Calculated properties

At the rev-vdW-DF2//r2SCAN+rVV10 level, the reaction H* + H* → H2(g) (recombinative desorption) at neighbouring atoms of two dimers in one row (Si-H and Ge-H) on strained Si0.75Ge0.25(001)-(2×1):H, lattice-matched in plane to Si (strain −1.0%) (2.36 nm² cell) (remark: r2SCAN+rVV10 missed its lab check on barriers; one random arrangement of the alloy) shows an activation energy of 1.74 eV, an Ea,rev (from adsorbed products) of -0.09 eV and a ΔE‡_overall, largest rise from any state to a subsequent one, desorption step included of 1.91 eV.
At the CCSD(T)//ωB97X-D3(BJ) level, the fragmentation of gaseous AlH(CF3) into AlH and CF3⁻ upon electron capture (remark: not checked against measurements) shows a reaction threshold energy from thermochemistry at 0 K of 0.10 eV.
At the HSE06-D3(BJ)//r2SCAN+rVV10 level, the reaction Hf(MeCp)2Me2 → Hf(MeCp)2Me* + Me* (Hf(MeCp)2Me2 = dimethylbis(methylcyclopentadienyl)hafnium) on hydroxylated monoclinic ZrO2(-111), with 4.5 bridging OH per nm² (1.33 nm² cell) (remark: not checked against measurements) shows a reaction energy to the adsorbed products relative to the separated reactants (annealed surface) of -1.70 eV.
At the rev-vdW-DF2 level, the reaction SiH3Br* → SiH3* + Br* on Mo(110) (remark: not checked against measurements) shows a reaction energy for separately adsorbed reactants and products of -1.20 eV.